DFT results

According to r²SCAN, spinel Sc2CdS4 (600 K) has a heat-carrier mean free path (median) of 48 nm, a thermal-conductivity-weighted median phonon group velocity of 2.6 km s⁻¹ and a median heat-carrier lifetime of 15 ps.